crystal	symmetry	functional	atomic volume [Å3/atom]
CrB-type NiHf	-	SevenNet-0 (machine-learned potential)	16.3
Ga4InAlP3As3	P1, triclinic	PBE	23.3